The reaction [C2H5O]* + HfCl4 → Cl* + [C2H5O]HfCl3 at a full inhibitor layer of ethanol (bound by EtOH + OH* → C2H5O* + H2O; 4.1 per nm²) on amorphous TiO₂ with 4.1 OH/nm² (1.46 nm² cell, gas at 10 Pa) was studied in transition-state theory on r2SCAN+rVV10 (remark: not checked against measurements; a higher saddle may lie on the way; no saddle was found; one patch of a glass that a learned potential made; the adsorbed product is only the whole precursor, with a bridging ligand; the products lie above the transition state; with estimated vibrations), where its log10 of the net rate per site in s⁻¹ at 150 °C, ignoring competing reactions equals -0.6, its log10 of the net rate per site in s⁻¹ at 250 °C, ignoring competing reactions equals 3.3 and its log10 of the net rate per site in s⁻¹ at 350 °C, ignoring competing reactions equals 4.1.